wurtzite ZnO (P63mc), Cr on Zn's site, charge +2, spin 1, about C3v symmetry, nucleus: Cr with 4 O at 1.78 to 1.79 Å, part of the defect and with the most spin by DFT-HSE06 (remark: not checked against measurements) → ⁵³Cr quadrupolar coupling constant C$_{Q}$ -0.29 MHz
quartz (silicon(IV) oxide) (P3$_{2}$21, no. 154), Cr$_{\mathrm{Si}}$ center, charge -2, spin 2, about C2 symmetry, nucleus: Cr with 4 O at 1.97 to 1.98 Å, part of the defect and with the most spin by DD-PBE0 on HSE06 geometries (remark: not checked against measurements) → ⁵³Cr quadrupolar coupling constant C$_{Q}$ 10.6 MHz
beta-Si3N4 (P63/m), Cr on Si's site, charge +1, spin 1/2, about Cs symmetry, nucleus: Cr with 4 N at 1.77 to 1.79 Å, part of the defect and with the most spin by DFT-HSE06 (remark: not checked against measurements) → ⁵³Cr quadrupolar coupling constant C$_{Q}$ 19.1 MHz, η 0.38
monoclinic HfO2 (P21/c), Cr on Hf's site, charge +1, spin 1/2, about C1 symmetry, nucleus: Cr with 6 O at 1.64 to 2.22 Å, part of the defect and with the most spin by DD-PBE0 on HSE06 geometries (remark: not checked against measurements) → ⁵³Cr quadrupolar coupling constant C$_{Q}$ -29.3 MHz
monoclinic gallium sesquioxide, Cr$_{\mathrm{Ga}}$ center, charge 0, spin 3/2, on the Ga site with 6 O at a mean 2.00 Å, about Cs symmetry, nucleus: Cr with 6 O at 1.96 to 2.04 Å, part of the defect and with the most spin by r²SCAN on HSE06 geometries (remark: not checked against measurements; the sign means little, as η is near 1) → ⁵³Cr quadrupolar coupling constant C$_{Q}$ 4.81 MHz
elemental silicon (Si), (Cr$_{\mathrm{i}}$ + B$_{\mathrm{Si}}$) complex, charge 0, spin 5/2, about C3v symmetry, nucleus: Cr with 1 B at 2.25 Å and 9 Si at 2.47 to 2.79 Å, part of the defect and with the most spin by PBEsol on HSE06 geometries (remark: not checked against measurements) → ⁵³Cr quadrupolar coupling constant C$_{Q}$ 5.22 MHz